Calculated properties

crystal & space group & case & theory & result \\
\hline
BeGeN$_{2}$ & No. 33 & - & PBEsol, with HSE06's band energies & acoustic-phonon contribution to the hole resistivity, to the nearest 5% 25 %; hole transport relaxation time τ$_{h}$ 73 fs; hole mobility μ$_{h}$ along the most favorable axis, calculated with full matrix elements 180 cm²/(V s); magnitude of the Seebeck coefficient at a hole concentration of 10¹⁸ cm⁻³ in that model 500 μV/K; HSE06 valence-band density-of-states mass 1.42 m_0; weighted hole mobility μ(m*$_{DOS}$/m$_{e}$)^(3/2) 170 cm²/(V s) \\
GeS$_{2}$ & No. 137 & - & PBEsol, with HSE06's band energies & acoustic-phonon contribution to the hole resistivity, to the nearest 5% 5 %; hole transport relaxation time τ$_{h}$ 6 fs; μ$_{p}$ ∥ c (uniaxial crystal) 0.0 cm²/(V s); hole mobility μ$_{h}$ along the most favorable axis, calculated with full matrix elements 16 cm²/(V s); magnitude of the Seebeck coefficient at a hole concentration of 10¹⁸ cm⁻³ in that model 650 μV/K; HSE06 valence-band density-of-states mass 6.63 m_0 \\
Al2TeS2 & I41md & - & PBEsol, with HSE06's band energies & acoustic-phonon contribution to the hole resistivity, to the nearest 5% 15 %; hole transport relaxation time τ$_{h}$ 5 fs; μ$_{p}$ ∥ c (uniaxial crystal) 1 cm²/(V s); hole mobility μ$_{h}$ along the most favorable axis, calculated with full matrix elements 4 cm²/(V s); magnitude of the Seebeck coefficient at a hole concentration of 10¹⁸ cm⁻³ in that model 680 μV/K; HSE06 valence-band density-of-states mass 8.33 m_0 \\
chalcopyrite ZnSiP2 & I-42d & - & PBEsol, with HSE06's band energies & acoustic-phonon contribution to the hole resistivity, to the nearest 5% 10 %; hole transport relaxation time τ$_{h}$ 110 fs; μ$_{p}$ ∥ c (uniaxial crystal) 440 cm²/(V s); hole mobility μ$_{h}$ along the most favorable axis, calculated with full matrix elements 440 cm²/(V s); magnitude of the Seebeck coefficient at a hole concentration of 10¹⁸ cm⁻³ in that model 370 μV/K; HSE06 valence-band density-of-states mass 0.50 m_0 \\
LuAgTe2 & P3m1 & carriers: holes & PBEsol, with HSE06's band energies & acoustic-phonon contribution to the hole resistivity, to the nearest 5% 0.00 %; HSE06 valence-band density-of-states mass 0.30 m_0 \\
pyrite-type CdS2 & Pa-3 & - & PBEsol, with HSE06's band energies & acoustic-phonon contribution to the hole resistivity, to the nearest 5% 5 %; hole transport relaxation time τ$_{h}$ 13 fs; hole mobility μ$_{h}$ along the most favorable axis, calculated with full matrix elements 38 cm²/(V s); magnitude of the Seebeck coefficient at a hole concentration of 10¹⁸ cm⁻³ in that model 520 μV/K; HSE06 valence-band density-of-states mass 1.46 m_0; weighted hole mobility μ(m*$_{DOS}$/m$_{e}$)^(3/2) 68 cm²/(V s) \\